{"formula": "gaseous SbCl3(OMe2)⁻", "case": "doublet, in loosely held pieces, anion of: trichloro(dimethyl ether)antimony", "xc": "ωB97X-D3(BJ)", "Hirshfeld partial charge on antimony [e]": 0.23, "lowest Hirshfeld (stockholder) charge at any one chlorine centre [e]": -0.44, "most positive Hirshfeld charge on a single Cl atom [e]": -0.25, "net Hirshfeld spin population at the Sb site": 0.80, "minimum Hirshfeld spin population on any Cl atom": 0.05, "maximum Hirshfeld Nα − Nβ on one Cl atom": 0.06}